DFT results

LaFI2 (P6_3/mmc) by TPSS (remark: doubtful: it includes the strain energy of another functional's geometry) -> formation energy -2.54 eV/atom
Lu2AuCu (Pmc21) by vdW-DF-C09 (remark: doubtful: it includes the strain energy of another functional's geometry) -> formation energy -0.55 eV/atom
titanium tungsten germanide TiWGe4 (F222) by DFT (LDA) (remark: doubtful: it includes the strain energy of another functional's geometry) -> formation energy -0.20 eV/atom
K2RuCl4Br2 (I4/mmm) by TM (remark: doubtful: it includes the strain energy of another functional's geometry) -> formation energy -1.28 eV/atom
Tl2TeCl4Br2 (I4/m) by DFT-r2SCAN -> formation energy -0.92 eV/atom
Sr-Ca-La-Ir compound SrCa2LaIr (P4/mmm) by BLYP (remark: doubtful: it includes the strain energy of another functional's geometry) -> formation energy -0.45 eV/atom
PtAu4Ag4 (I4/mmm) by PET-OMat-S (machine-learned potential) -> formation energy -0.06 eV/atom
Co-Pt-Cu compound CoPtCu4 (P-3m1) by DFT (LDA) (remark: doubtful: it includes the strain energy of another functional's geometry) -> formation energy 0.09 eV/atom
indium bismuth antimonide In2BiSb3 (P-6m2) by PET-OMat-S (machine-learned potential) -> formation energy 0.09 eV/atom
Rh3In (I4/mmm) by MS0 (remark: doubtful: it includes the strain energy of another functional's geometry) -> formation energy -0.18 eV/atom
palladium hafnium germanide Pd6HfGe4 (P-6m2) by WC (remark: doubtful: it includes the strain energy of another functional's geometry) -> formation energy -0.55 eV/atom
Sc2PBi (R-3m) by PET-OMAD-S (machine-learned potential) -> formation energy -1.14 eV/atom
Cd4ZnS4Te (R3m) by DFT-PBEsol -> formation energy -0.57 eV/atom
ordered Hf0.75Ti0.25S2 (R-3m) by DFT (LDA) (remark: doubtful: it includes the strain energy of another functional's geometry) -> formation energy -1.62 eV/atom
Fe-In-Sn-Pb compound Fe6In2Sn3Pb (Imm2) by r2SCAN+rVV10 (remark: not the ground state; doubtful: it includes the strain energy of another functional's geometry) -> formation energy 0.10 eV/atom
Au2Ag3 (Immm) by r2SCAN+rVV10 (remark: doubtful: it includes the strain energy of another functional's geometry) -> formation energy -0.07 eV/atom